Crystal	Space group	System	Theory	Result
Ca<sub>4</sub>Zn<sub>3</sub>F<sub>14</sub>	No. 189	-	r2SCAN	density 4.14 g/cc
PbMgCr2O8	#164	-	r2SCAN	principal EFG component V<sub>zz</sub> at the Cr site 1.46 ×10²¹ V/m²; Cr quadrupolar asymmetry parameter η<sub>Q</sub> 0.00; abs(C<sub>Q</sub>) for Cr 5.30 MHz; highest nuclear quadrupole resonance frequency of chromium 2.65 MHz
ScZrFeNi	P4mm	-	r2SCAN	average volume per atom 16.0 Å3/atom
Ca<sub>5</sub>GeSe<sub>6</sub>	No. 12	-	r2SCAN+rVV10	average QTAIM atomic volume of Ca 13.7 Å3; average QTAIM atomic volume of Ge 18.8 Å3; average QTAIM atomic volume of Se 36.0 Å3
SrBi<sub>4</sub>S<sub>7</sub>	No. 8	-	r2SCAN+rVV10 shifted to the HSE06 gap	index of refraction at 589 nm for light polarized 50° from the c-axis 3.46; index of refraction at 589 nm along a principal axis tilted 37° from a 3.71; refractive index along the b axis at 589 nm 3.84
Ca2RuInN	P4/mmm	99Ru Mössbauer spectrum	r2SCAN	Ru Mössbauer shift δ (w.r.t. Ru metal) -0.14 mm/s; Ru quadrupole coupling constant -1.13 mm/s; principal EFG component V<sub>zz</sub> at the Ru site -14.6 ×10²¹ V/m²; Ru quadrupolar asymmetry parameter η<sub>Q</sub> 0.00
Sc<sub>2</sub>CO	No. 166	-	r2SCAN	elastic constant C<sub>11</sub> 361 GPa; elastic constant C<sub>12</sub> 88.7 GPa; elastic constant C<sub>13</sub> 77.8 GPa; elastic constant C<sub>33</sub> 348 GPa; elastic constant C<sub>44</sub> 117 GPa; elastic constant C<sub>14</sub> -17.5 GPa
CoMnO<sub>3</sub>	No. 148	-	r2SCAN+U	effective density of states at the valence band edge at 300 K 4.2e+20 cm⁻³; valence-band separation E<sub>v1</sub> − E<sub>v2</sub> within the VBM spin channel 0.28 eV; separation of the valence-band edges of the two spin channels 0.45 eV